DFT results

PET-OMAD-S (machine-learned potential) predicts that B4TiW3 [Pmm2] has a polycrystalline shear modulus in the Voigt-Reuss-Hill approximation of 188.0 GPa, an E_VRH of 463.0 GPa, a ν_VRH of 0.231, a longitudinal acoustic velocity (polycrystalline average) of 6.410 km s⁻¹, a polycrystalline transverse sound velocity of 3.790 km s⁻¹ and a Θ_D (elastic) of 576.6 K.